DFT results

[GGA-PBEsol] Au migration along the fcc Rh Σ11 (113)[1-10] symmetric tilt GB (remark: the same calculation in r2SCAN missed its lab check): total activation energy for diffusion along [1-10] = 2.71 eV, total activation energy for diffusion along [33-2] = 3.63 eV, activation energy in the easiest direction minus the bulk value = -1.10 eV, minimum Qgb plus segregation energy, relative to lattice diffusion = -1.42 eV